Computed values

Q: What does PBEsol+DMFT give for orthorhombic Pt2Nb3V3 in Pmm2?
A: The theoretical band gap is 0.0 eV.

Task: estimate the HSE result for rhombohedral CaSr3N2F2 in R-3m.
Answer: E_f -1.9 eV/atom